At the DFT-PBEsol level, CuSr<sub>2</sub>LiO<sub>4</sub> in P4/mmm, no. 123 shows a volume of 13.0 Å³/atom.